DFT results

* C9H14N3O10S3Sm in P-1: HSE (remark: 4f levels left out) theoretical E_g 4.47 eV
* tetragonal Bi1 Mn1 Pt5 in P4/mmm: r²SCAN color coordinate L* 85, a* coordinate in CIELAB color space -1, color parameter b* 1, metric chroma C*_ab 1